Computed values

TaC (Fm-3m, No. 225), In at the C position by DFT-r2SCAN => Bader charge on In -0.58 e, In site moment, m(In) 0 μ_B, defect relaxation volume 18.1 Å^3, shortest In-Ta interatomic distance 2.51 Å, shortest In-C interatomic distance 3.16 Å
amorphous HfO2/amorphous InGaZnO4 heterostructure, O atom (bonded to 3 Zn at 1.92 to 2.09 Å and 1 In at 2.10 Å; 2.9 Å from the defect's centre; 0.2 Å into the amorphous InGaZnO4 from the interface) at an O vacancy with added F (charge +1; 0.9 Å into the amorphous InGaZnO4 from the interface) in a stack by HSE06 ΔSCF (remark: atoms' shifts narrowly missed their lab check; one small model of the interface; includes a wider rearrangement of the stack) => O 1s core-level shift with respect to the mean binding energy in the interior of a-InGaZnO4 without the defect -0.21 eV
gas-phase ligand exchange Sc(Me-amd)3 + AlH3 → ScH(Me-amd)2 + AlH2(Me-amd), Me-amd: N,N'-dimethylacetamidinate by ωB97X-D3(BJ) => entropy change of the reaction at 298 K and 1 bar 34.6 J/(mol K), ΔZPE of reaction 4.4 kJ/mol
4H-SiC (P63mc), Sc on Si's site next to vanadium (V, which isn't a vacancy) on Si's site, on the quasi-cubic site of Si and the quasi-cubic site of Si, net spin 0 μB at charge 0 and 1 μB at charge -1, in a metastable form at charge 0 by HISS (remark: this method missed its lab check) => acceptor ionization energy (-/0) 1.55 eV, trap depth Ec − Et (-/0) 2.13 eV
GaP (F-43m) with Se replacing 3.12% of the P atoms (7.7×10²⁰ cm⁻³), periodically doped with neutral impurities, r2SCAN cell parameters from before doping, excluding SOC by TASK on r2SCAN geometries (remark: not checked against measurements; the sampled k-points may miss some valleys) => Fermi energy EF above the conduction-band minimum (CBM) 0.236 eV
the reaction Ni(CH2CHCH2)Cp(g) + 16 H2O(g) → Ni(s) + 8 CO2(g) + 21 H2(g) by CCSD(T) with measured sublimation enthalpies => reaction enthalpy at 298 K 5.88 eV
amorphous In-Ga-Zn-O (In:Ga:Zn = 1:1:4), O atom (neighbours Ga at 1.86 Å (which has 3 O), Zn at 1.94 Å (4 O), In at 2.05 Å (6 O); 3.19 Å from the defect) at an O vacancy holding one H (charge -1; as H on metal; the missing O was bonded to 1 Ga and 2 Zn; nearest metals Zn at 1.4 Å, Ga at 1.8 Å, Zn at 2.0 Å, Zn at 3.4 Å and In at 3.6 Å) by DFT-r2SCAN (remark: such values missed their lab check; a learned potential made the glass; it may ionize in a larger cell; metals trap two of the electrons, and in HSE06 such forms are almost never as stable as charge +1) => oxygen-17 quadrupolar coupling C_Q 4.96 MHz, EFG tensor asymmetry 0.85
Ge(111) covered by 1 ML H (one per top Ge atom), etch step (*Ge)2GeCl2 + Cl(g) → (*Ge)GeCl3 + *Ge• (Cl• breaking the Ge-Ge back bond; once the site has reacted with 1 HCl), 1.25 nm² surface cell by rev-vdW-DF2//r2SCAN+rVV10 (remark: r2SCAN+rVV10 missed its lab check on barriers; a barrierless path may exist; its electronic state is in doubt; semilocal DFT tends to lower or remove radicals' barriers; without the halogen atom's spin-orbit coupling) => energy of the transition state relative to the isolated reactants -1.95 eV
wurtzite ZnO (0001) slab model (space group P63mc, 10 cation layers, no substrate), 2×2 lateral cell, O²⁻-rich positive face and O²⁻-deficient negative face, 1 ions each per 36 Å² cell by r2SCAN+rVV10 (remark: not checked against measurements; the relaxation didn't fully converge) => mean M–(μ_3-O) bond distance on the face with positive bound charge 1.98 Å, ⟨q_Bader⟩ of O_3c at the positive polar surface -1.17 e, mean M–(μ_4-O) bond distance on the face with positive bound charge 1.99 Å, ⟨q_Bader⟩ of O_4c at the positive polar surface -1.26 e
H/Si(110) (H-capped everywhere but the reacting site), band of the Si-H stretch of SiH3 bonded to Ge (one mode per cell) at the reacting site after the step Si2H6(g) → SiH3* + SiH3* (at two bonded surface atoms (bare Si and bare Ge)), cell area 1.3 nm² by DFT-PBEsol (remark: the product may have lower forms) => harmonic vibrational wavenumber ν̃ 2167 cm⁻¹
Si3H8 adsorbed on Si-terminated IrSi(011) (axes b < a < c) precovered with 4.4 PF3 per nm², surface cell area 1.57 nm² by optB88-vdW//rev-vdW-DF2 (remark: the same calculation in rev-vdW-DF2 missed its lab check on clean surfaces) => chemisorption or physisorption energy (negative if bound) -0.58 eV
gas-phase dissociative electron attachment e⁻ + NbCl4(OSiMe3) → NbCl3(OSiMe3) + Cl⁻ by r2SCAN-D4//ωB97X-D3(BJ) (remark: not checked against measurements) => thermochemical onset at 0 K -0.14 eV
the aqueous cleavage of the Si-C bond of Si(OH)3-C6H5 (a cluster model of a low-k film, as made or after a plasma) by acid hydrolysis with H3O⁺, 3 further explicit waters, etchant at 1 mol/L, direct path with no adduct by PBE0-D3(BJ)/SMD//B3LYP-D4 (remark: this method missed its lab check; probably too high, as the hydronium must stay beside the bond) => Gibbs free energy barrier at 25 °C (largest rise from the reactants or any preceding minimum) 117.9 kJ/mol, log10 of the Eyring rate constant per bond (s⁻¹) at 25 °C and 1 M etchant -7.9
amorphous indium gallium oxide with an atomic In:Ga ratio of 2:1, In atom (bonded to 5 O; to 6 O without the defect; 2.34 Å from the defect) at an O vacancy (charge +2; the missing O was bonded to 3 In; nearest metals In at 2.2 Å, In at 2.3 Å, In at 2.5 Å, In at 3.4 Å and In at 3.4 Å) by HSE06 on r2SCAN geometries (remark: such values missed their lab check, which had only other elements; a learned potential made the glass) => ¹¹⁵In nuclear quadrupole coupling constant (C_Q) 85 MHz
octafluorocyclobutane adsorbed on fluorinated monoclinic ZrO2(-111), with 18.0 F per nm², adsorbed without dissociation, 0.75/nm² by r2SCAN+rVV10 (remark: the surface is metastable, as it has a lower form) => q_ads (Bader, net) 0.00 e, adsorption-induced change in vacuum level, ΔE_vac -0.19 eV
gas-phase reaction Ru(C2H5)Cp(CO)2 + Si(OH)(OSiH3)3 → Ru(C2H5)(OH)(CO)2 + Si(OSiH3)3(cyclo[CHCHCHCHCH]), second reactant: a molecular model of a lone silanol; surface modeled: silica by PBE0-D3(BJ)//ωB97X-D3(BJ) (remark: not checked against measurements) => H(products) − H(reactants) at 298 K 256.7 kJ/mol